First-principles data

[GGA-PBEsol] HfLi2Au2Hg (space group Cm): transverse speed of sound in a polycrystal = 1.405 km/s, elastic Debye temperature = 181.5 K